Computed values

Q: What does r2SCAN give for Cs2Np3O8(SeO3)2 (P-1)?
A: The m*_DOS (electrons) is 11 m0, the effective density of states for electrons at T = 300 K is 8.6e+20 cm^-3, the separation between the lowest conduction band and the next one of the same spin is 0.00 eV, the m_h* (DOS) is 24 m0, the N_v at 300 K is 3e+21 cm^-3 and the ΔE to next VB (same spin) is 0.03 eV.

Q: What does r2SCAN give for Ba4(CN2)N2 (Pnma)?
A: The m*_DOS (electrons) is 0.93 m0, the effective density of states for electrons at T = 300 K is 2.2e+19 cm^-3, the energy difference between the first and second conduction bands is 0.06 eV, the hole eff. mass is 6.5 m0, the m_h* (DOS) is 6.5 m0 and the N_v at 300 K is 4.2e+20 cm^-3.

Q: What does r2SCAN+rVV10 give for SrCaZnSbAs (Cmc2_1)?
A: The m*_DOS (electrons) is 0.48 m0, the effective density of states for electrons at T = 300 K is 8.3e+18 cm^-3, the energy difference between the first and second conduction bands is 1.31 eV, the hole eff. mass is 0.33 m0, the m_h* (DOS) is 0.38 m0 and the N_v at 300 K is 5.8e+18 cm^-3.

Q: What does r2SCAN give for Mg3TiO2(BO3)2 (Pmc2_1)?
A: The m*_DOS (electrons) is 7.3 m0, the effective density of states for electrons at T = 300 K is 5e+20 cm^-3, the energy difference between the first and second conduction bands is 0.00 eV, the hole eff. mass is 11 m0, the m_h* (DOS) is 12 m0 and the N_v at 300 K is 1e+21 cm^-3.

Task: estimate the r2SCAN result for GaGe4V20S40 (I-4).
Answer: m*_DOS (electrons) 1.1 m0, effective density of states for electrons at T = 300 K 3.1e+19 cm^-3, separation between the lowest conduction band and the next one of the same spin 0.06 eV, energy offset to the CBM of the other spin channel 0.06 eV, hole eff. mass 18 m0 and m_h* (DOS) 7.7 m0

Task: estimate the r2SCAN result for γ-Ag2WO4 (Fd-3m).
Answer: m*_DOS (electrons) 0.65 m0, effective density of states for electrons at T = 300 K 1.3e+19 cm^-3, energy difference between the first and second conduction bands 1.56 eV, hole eff. mass 3.7 m0, m_h* (DOS) 6.9 m0 and N_v at 300 K 4.5e+20 cm^-3

Task: estimate the r2SCAN result for BaCr4S7 (P21/c).
Answer: m*_DOS (electrons) 3.1 m0, effective density of states for electrons at T = 300 K 1.4e+20 cm^-3, separation between the lowest conduction band and the next one of the same spin 0.00 eV, hole eff. mass 2.6 m0, m_h* (DOS) 2.9 m0 and N_v at 300 K 1.2e+20 cm^-3

Task: estimate the r2SCAN+rVV10 result for RbLiYCl5 (C2/c).
Answer: m*_DOS (electrons) 3.3 m0, effective density of states for electrons at T = 300 K 1.5e+20 cm^-3, energy difference between the first and second conduction bands 0.13 eV, hole eff. mass 7.1 m0, m_h* (DOS) 8.0 m0 and N_v at 300 K 5.7e+20 cm^-3

Task: estimate the r2SCAN+rVV10 result for K4N2Br3 (C2/c).
Answer: m*_DOS (electrons) 12 m0, effective density of states for electrons at T = 300 K 1e+21 cm^-3, separation between the lowest conduction band and the next one of the same spin 0.00 eV, energy offset to the CBM of the other spin channel 0.28 eV, m_h* (DOS) 10 m0 and N_v at 300 K 8.2e+20 cm^-3

Q: What does r2SCAN+rVV10 give for CsBiMgI6 (P312)?
A: The m*_DOS (electrons) is 2.4 m0, the effective density of states for electrons at T = 300 K is 9.6e+19 cm^-3, the energy difference between the first and second conduction bands is 0.17 eV, the hole eff. mass is 6.9 m0, the m_h* (DOS) is 16 m0 and the N_v at 300 K is 1.6e+21 cm^-3.

Task: estimate the r2SCAN+rVV10 result for K2InCl3 (Pmmn).
Answer: m*_DOS (electrons) 2.7 m0, effective density of states for electrons at T = 300 K 1.1e+20 cm^-3, energy difference between the first and second conduction bands 0.00 eV, hole eff. mass 1.0 m0, m_h* (DOS) 3.6 m0 and N_v at 300 K 1.7e+20 cm^-3

Task: estimate the r2SCAN+rVV10 result for TlCaYCl6 (P-31c).
Answer: m*_DOS (electrons) 3.6 m0, effective density of states for electrons at T = 300 K 1.7e+20 cm^-3, energy difference between the first and second conduction bands 0.00 eV, hole eff. mass 0.98 m0, m_h* (DOS) 0.93 m0 and N_v at 300 K 2.3e+19 cm^-3